RPBE ΔSCF on r2SCAN+rVV10 geometries run on pristine (001) facet of C54-type TiSi2, surface Ti atom (bonded to 8 Si, and to Cl and Hf of the adsorbate; level with the adsorbate-free surface's top heavy atom; one of 2 alike) beside intact adsorbed HfCl4, adsorption density 0.64 nm⁻² (remark: its lab check passed, but had no case like this; the thin slab distorts; the surface is metastable, as it has a lower form; partly dissociated, with a bond stretched by over 18%) finished: Ti 2p3/2 chemical shift referenced to the substrate's own Ti 2p3/2 line = 0.55 eV
RPBE ΔSCF on r2SCAN+rVV10 geometries run on bare (100) face of TiN, surface Ti atom (bonded to 5 N, and to N of the adsorbate; level with the adsorbate-free surface's top heavy atom; one of 2 alike) beside intact adsorbed Hf(NMe2)4, adsorption density 0.86 nm⁻² (remark: its lab check passed, but had no case like this) finished: Ti 2p3/2 chemical shift referenced to the substrate's own Ti 2p3/2 line = 0.14 eV
PBEsol ΔSCF on r2SCAN+rVV10 geometries run on TiO2(001) (anatase, hydroxylated, terminal OH at 4.7 nm⁻²), surface Ti atom (bonded to 5 O, and to O of the adsorbate; 1.5 Å below the adsorbate-free surface's top heavy atom) beside the adsorbed product of the step O-Ti(OiPr)3* + H2O → O-Ti(OH)(OiPr)2* + iPrOH (earlier: Ti(OiPr)4 binds at O-H and loses OiPr as iPrOH), adsorption density 0.78 nm⁻² (remark: its lab check passed, but had no case like this; the real surface's full reconstruction is left out; the product may have lower forms; less sure for a transition metal in a compound) finished: Ti 2p3/2 chemical shift referenced to the substrate's own Ti 2p3/2 line = -0.21 eV